Simulation summary

With GGA-PBEsol, we obtain for a neutral missing N atom (next to 1 Hf and 5 Zr) in ordered Hf₀.₂Zr₀.₈N (space group I4/m, #87) (30-atom simulation cell, with respect to the elemental phases) a defect formation energy of 3.49 eV.